DFT results

formula; system; functional; remark; electric quadrupole coupling constant C_Q of the O-17 nucleus [MHz]
low-density a-InGaZnO4 model with ρ = 5.53 g·cm⁻³; "O atom (bonded to 1 In, 1 Ga and 1 Zn; 3.42 Å from the defect) at interstitial H (charge -1; as a hydroxyl; nearest metals Zn at 2.4 Å, Ga at 2.5 Å, In at 2.5 Å, In at 2.8 Å and Ga at 3.2 Å)"; HSE06 on r2SCAN geometries; "such values missed their lab check; a learned potential made the glass; metals trap two of the electrons, and in HSE06 such forms are almost never as stable as charge +1; includes a lasting rearrangement of the glass"; -5.08